Calculated properties

Within rev-vdW-DF2, the band of the antisymmetric N-C stretch of CH3 bonded to N (mixed with the rock of CH3 bonded to N; 3 modes per cell) at the reacting site before the step O-Mo(NMe2)3* → O-MoH(NMe2)2* + MeN=CH2 (earlier: Mo(NMe2)4 binds at O-H and loses NMe2 as HNMe2) on α-cristobalite SiO2(101) with a single-silanol density of 4.9 nm⁻² (slab model with a cell area of 1.6 nm²) (remark: such values missed their lab check in r2SCAN+rVV10) is found to have an intensity-weighted band centre (harmonic) of 1135 1/cm.